At the DFT-r2SCAN level, BaScAgSe3 [Cmcm] shows a mean electronic relative permittivity of 7.462 and a long-wavelength refractive index (mean over directions) of 2.732. At the DFT-PBEsol level, Sr2ScNbO6 [R-3] (cell parameters taken from Sr2ScBiO6) shows a mean electronic relative permittivity of 4.988, a long-wavelength refractive index (mean over directions) of 2.233 and a birefringence (extraordinary less ordinary index) of -0.020.